Computed values

We ran r2SCAN+rVV10 on CuAsTe3 (Cmc21, orthorhombic) (at 300 K) and found that its median group speed of heat-carrying modes in the direction of best heat conduction is 1.4 km s⁻¹ and its median lifetime of heat-carrying phonons along the direction of highest thermal conductivity is 4.9 ps.
When K2SrP4O12 (I-4) is calculated with r2SCAN (remark: signs depend on the cell's orientation), the second harmonic generation (SHG) coefficient d31 is 0.23 pm/V and the second harmonic generation (SHG) coefficient d14 is -0.04 pm/V.
When Co3Al (Fm-3m, cubic) is calculated with PBEsol, the electron-phonon resistivity at 300 K is 8 μΩ-cm.
We ran r2SCAN+U on Mn3O4 (I41/amd, tetragonal) (at 300 K) and found that its frequency at which the normalised accumulated lattice thermal conductivity reaches 50% is 81 cm⁻¹ and its frequency at which the normalised accumulated lattice thermal conductivity reaches 90% is 253 cm⁻¹.
We ran r2SCAN+rVV10 on CrSbSe3 (P21/m) (at 300 K) and found that its lattice thermal conductivity along the a axis within a single 100 nm grain is 2.7 W/m-K, its b-axis κ_ph within one 100 nm crystallite is 5.5 W/m-K and its κ_L along c in a single 100 nm grain is 0.42 W/m-K.
When electrons in PtAlTaO6 (P42nm, tetragonal) is calculated with r2SCAN + spin-orbit coupling, the thermoelectric power (TEP) at 600 K with doping of 1e+18 per cubic centimetre is -549 μV K⁻¹, the thermoelectric power (TEP) at 600 K with doping of 1e+19 per cubic centimetre is -354 μV K⁻¹, the thermoelectric power (TEP) at 600 K with doping of 1e+20 per cubic centimetre is -187 μV K⁻¹ and the thermoelectric power (TEP) at 600 K with doping of 1e+21 per cubic centimetre is -123 μV K⁻¹.
When ordered Mg0.2Hg0.8S (P3m1, trigonal) is calculated with r2SCAN+rVV10, the d_NN(Mg–S) is 2.45 angstrom and the d_NN(Hg–S) is 2.54 angstrom.
Experiment gives Zn4Si2O7(OH)2·H2O (Imm2) a refractive index of 1.62 (hemimorphite, at 589 nm). We ran r2SCAN on hemimorphite (Zn4Si2O7(OH)2·H2O) and found that its n (E ∥ a) is 1.629, its refractive index for polarisation parallel to the b-axis is 1.625 and its refractive index n_c (E ∥ c) is 1.650.
When AgTaO3 (R-3, rhombohedral) is calculated with r2SCAN, the isochoric specific heat capacity (298 K) is 0.293 J/(g K).
When As2O5 (P212121, orthorhombic) (at 600 K) is calculated with r2SCAN, the third-order force as a percentage of the second-order force for classical thermal displacements is 18, the four-phonon scattering as a percentage of all scattering of heat-carrying phonons is 27 and the coherences' conductivity κ_C as a percentage of total lattice thermal conductivity is 28.
We ran r2SCAN+U on MnSnTeO6 (P-31c) (at 300 K) and found that its median free path ℓ of the phonons that carry heat is 44 nm, its median group velocity of heat-carrying phonons is 3.0 km s⁻¹ and its median heat-carrier lifetime is 13 ps.
We ran r2SCAN on thio-LISICON Li4GeS4 and found that its maximum polar LO phonon wavenumber is 487 cm⁻¹.
When Ca6Sn2Ge (P-62m) is calculated with r2SCAN, the square root of the per-axis mean-square displacement (MSD) of Ca at 0 K is 0.057 angstrom, the square root of the per-axis mean-square displacement (MSD) of Sn at 0 K is 0.043 angstrom and the square root of the per-axis mean-square displacement (MSD) of Ge at 0 K is 0.048 angstrom.
As measured, Ga2Se3 (phase not stated) has a cohesive energy of 3.37 eV per atom (heats of formation). We ran r2SCAN+rVV10 on orthorhombic Ga2Se3 and found that its energy above the ground-state hull is 7 meV/atom, its cohesive energy (E_coh) is 3.52 eV/atom and its calculated density is 5.07 g/cm^3.
We ran HSE06 + spin-orbit coupling on electrons in As2Se3 (R-3m, rhombohedral) and found that its thermoelectric power (TEP) at 900 K with doping of 1e+18 per cubic centimetre is -340 μV K⁻¹, its thermoelectric power (TEP) at 900 K with doping of 1e+19 per cubic centimetre is -379 μV K⁻¹, its thermoelectric power (TEP) at 900 K with doping of 1e+20 per cubic centimetre is -220 μV K⁻¹ and its thermoelectric power (TEP) at 900 K with doping of 1e+21 per cubic centimetre is -116 μV K⁻¹.
When Ag2In2GeS6 (Cc) is calculated with r2SCAN, the frequency ω of the strongest infrared-active mode is 400 cm⁻¹, the infrared intensity I_IR of the strongest IR-active phonon is 268 km/mol, the sum of infrared (IR) band intensities is 2796 km/mol and the maximum polar LO phonon wavenumber is 429 cm⁻¹.
When ordered ScTe0.5Se0.5 (R3m, rhombohedral) is calculated with r2SCAN, the V/N is 23 Å^3/atom.
When tetragonal PdO (P42/mmc, tetragonal) (at 600 K) is calculated with r2SCAN, the lattice thermal conductivity along the a axis within a single 100 nm grain is 24 W/m-K, the b-axis κ_ph within one 100 nm crystallite is 24 W/m-K and the κ_L along c in a single 100 nm grain is 22 W/m-K.
When Na8Cu5O10 (Cm, monoclinic) is calculated with r2SCAN, the sodium phonon band centre is 200 cm⁻¹, the copper phonon band centre is 243 cm⁻¹ and the oxygen phonon band centre is 396 cm⁻¹.
Measurements on MoO3 (Pnma) find an electronic permittivity of 5.7. When MoO3 (Pna21, orthorhombic) is calculated with r2SCAN, the dominant Raman mode frequency is 859 cm⁻¹, the area % of the strongest Raman peak is 51, the Raman efficiency of the strongest peak is 5200 ×10⁻⁹ per cm per sr, the Raman efficiency summed over all modes is 10000 ×10⁻⁹ per cm per sr and the average high-frequency dielectric constant ε_∞ is 5.30.
When Sr6TeSe3S2 (C2/m, monoclinic) is calculated with r2SCAN+rVV10, the strontium phonon band centre is 116 cm⁻¹, the tellurium phonon band centre is 106 cm⁻¹, the selenium phonon band centre is 122 cm⁻¹ and the sulfur phonon band centre is 183 cm⁻¹.
We ran r2SCAN on Mg6In2N (Fm-3m, cubic) and found that its electron-phonon coupling parameter λ_ep is 0.41, its relative contribution of the three lowest phonon branches to λ is 27 %, its superconducting transition temperature is 0.33 K, its anisotropic superconducting transition temperature is 0.37 K, its superconducting transition temperature from the McMillan formula is 0.41 K and its critical temperature T_c estimated with the Allen–Dynes equation is 0.42 K.
We ran r2SCAN+rVV10 on C2H2N8O3Pb (C2/c, monoclinic) and found that its RMS atomic displacement (O, a axis, 298 K) is 0.145 angstrom, its rms displacement of O along the b axis at 298 K is 0.139 angstrom, its rms displacement of O along c at 298 K is 0.128 angstrom, its RMS atomic displacement (N, a axis, 298 K) is 0.103 angstrom, its rms displacement of N along the b axis at 298 K is 0.147 angstrom and its rms displacement of N along c at 298 K is 0.095 angstrom.
We ran r2SCAN on Ca11(CN2)2N6 (P42/mnm) and found that its rms displacement of Ca along c at 298 K is 0.085 angstrom, its rms thermal displacement of Ca atoms normal to the c axis at 298 K is 0.097 angstrom, its rms displacement of C along c at 298 K is 0.090 angstrom, its rms thermal displacement of C atoms normal to the c axis at 298 K is 0.096 angstrom, its rms displacement of N along c at 298 K is 0.104 angstrom and its rms thermal displacement of N atoms normal to the c axis at 298 K is 0.109 angstrom.
We ran r2SCAN on hexagonal perovskite Ba5Ta4O15 and found that its compressive thermal stress along a per unit temperature rise in a fixed cell at 300 K is 4.2 MPa/K, its thermal pressure slope ∂P_th/∂T along b at 300 K is 4.2 MPa/K and its ∂P_c/∂T at constant strain at 300 K is 3.7 MPa/K.
We ran HSE06 + spin-orbit coupling on β-AuSe (C2/m, monoclinic) and found that its relaxation-time-normalized conductivity at 300 K (undoped, third-highest principal value) is 0.030 ×10¹⁸ per Ω m s, its relaxation-time-normalized conductivity at 600 K (undoped, third-highest principal value) is 0.40 ×10¹⁸ per Ω m s and its relaxation-time-normalized conductivity at 900 K (undoped, third-highest principal value) is 1.3 ×10¹⁸ per Ω m s.
When CuMgO2 (I41/amd, tetragonal) is calculated with r2SCAN, the rms displacement of Cu along c at 298 K is 0.087 angstrom, the rms thermal displacement of Cu atoms normal to the c axis at 298 K is 0.059 angstrom, the rms displacement of Mg along c at 298 K is 0.077 angstrom, the rms thermal displacement of Mg atoms normal to the c axis at 298 K is 0.065 angstrom, the rms displacement of O along c at 298 K is 0.084 angstrom and the rms thermal displacement of O atoms normal to the c axis at 298 K is 0.065 angstrom.
We ran r2SCAN + spin-orbit coupling on holes in Sr2AgAuO4 (C2/m, monoclinic) and found that its thermoelectric power (TEP) at 900 K with doping of 1e+18 per cubic centimetre is 784 μV K⁻¹, its thermoelectric power (TEP) at 900 K with doping of 1e+19 per cubic centimetre is 586 μV K⁻¹, its thermoelectric power (TEP) at 900 K with doping of 1e+20 per cubic centimetre is 389 μV K⁻¹ and its thermoelectric power (TEP) at 900 K with doping of 1e+21 per cubic centimetre is 195 μV K⁻¹.
When SmMg2H7 (P41212) is calculated with r2SCAN, the elastic constant C11 is 127 GPa, the elastic constant C12 is 52.4 GPa, the elastic constant C13 is 37.8 GPa, the elastic constant C33 is 128 GPa, the elastic constant C44 is 47.5 GPa and the elastic constant C66 is 66.8 GPa.
When Sr3Al2Sn2 (Immm) is calculated with r2SCAN, the plasma frequency along the a axis is 2.8 eV, the plasma energy ħω_p in the b direction is 2.7 eV and the ħω_p,c is 0.91 eV.
We ran r2SCAN on ZnTaNbO6 (P21212, orthorhombic) (at 300 K) and found that its third-order force as a percentage of the second-order force for classical thermal displacements is 14, its four-phonon scattering as a percentage of all scattering of heat-carrying phonons is 5 and its coherences' conductivity κ_C as a percentage of total lattice thermal conductivity is 17.
We ran r2SCAN + spin-orbit coupling on holes in BaSr5S6 (C2/m, monoclinic) and found that its thermoelectric power (TEP) at 300 K with doping of 1e+18 per cubic centimetre is 553 μV K⁻¹, its thermoelectric power (TEP) at 300 K with doping of 1e+19 per cubic centimetre is 357 μV K⁻¹, its thermoelectric power (TEP) at 300 K with doping of 1e+20 per cubic centimetre is 178 μV K⁻¹ and its thermoelectric power (TEP) at 300 K with doping of 1e+21 per cubic centimetre is 77 μV K⁻¹.